First-principles data

We ran r2SCAN+rVV10 on TaTlBr5Cl3 (space group #2) and found that its net magnetic moment is 0.0 μB per atom.
We ran HSE06 on CuRbO (space group #62) and found that its net magnetic moment is 0.0 μB per atom.
When PdMgCa3 (space group #221) is calculated with r2SCAN, the net magnetic moment is 0.0 μB per atom.
When La2TeI2 (space group #164) is calculated with r2SCAN+D4, the net magnetic moment is 0.0 μB per atom.
When germanium telluride (space group #186) is calculated with r2SCAN+rVV10, the net magnetic moment is 0.0 μB per atom.
We ran r2SCAN on antiperovskite InHo3N (remark: 4f moments left out) and found that its net magnetic moment is 0.0 μB per atom.
We ran r2SCAN+rVV10 on Cs2SiP2 (space group #72) and found that its net magnetic moment is 0.0 μB per atom.
When TlRbH2S2 (space group #87) is calculated with HSE06, the net magnetic moment is 0.0 μB per atom.
We ran PBEsol on Pd2MgCaH6 (space group #225) and found that its net magnetic moment is 0.0 μB per atom.
When MgRu6P4 (space group P-6m2) is calculated with r2SCAN+rVV10, the net magnetic moment is 0.0 μB per atom.
When Mg2CuSbS4 (space group #160) is calculated with r2SCAN+rVV10, the net magnetic moment is 0.0 μB per atom.
We ran r2SCAN on ZnCaNI (space group #62) and found that its net magnetic moment is 0.0 μB per atom.
When Na6H2TeS (space group #121) is calculated with r2SCAN+rVV10, the net magnetic moment is 0.0 μB per atom.
When barium titanate (space group #100) is calculated with r2SCAN, the net magnetic moment is 0.0 μB per atom.
When Cs2ZrTe2S (space group Cmc21) is calculated with r2SCAN+rVV10, the net magnetic moment is 0.0 μB per atom.
When Zn2Sr2SbAs3 (space group #44) is calculated with r2SCAN+rVV10, the net magnetic moment is 0.0 μB per atom.
When Zn2VO7I (space group #7) is calculated with r2SCAN, the net magnetic moment is 0.0 μB per atom.
When Pb2CO3I2 (space group #14) is calculated with r2SCAN+rVV10, the net magnetic moment is 0.0 μB per atom.
When CdZnGe2O6 (space group R-3) is calculated with HSE06, the net magnetic moment is 0.0 μB per atom.
When nitric acid monohydrate (space group #146) is calculated with optB86b-vdW, the net magnetic moment is 0.0 μB per atom.
We ran r2SCAN on Nb8Ba5O18 (space group #123) and found that its net magnetic moment is 0.0 μB per atom.
When SnZnMo2Ta4 (space group #47) is calculated with r2SCAN, the net magnetic moment is 0.0 μB per atom.
We ran r2SCAN on half-Heusler lithium zinc arsenide (space group #216) and found that its net magnetic moment is 0.0 μB per atom.
We ran r2SCAN on SnNb3BP (space group #160) and found that its net magnetic moment is 0.0 μB per atom.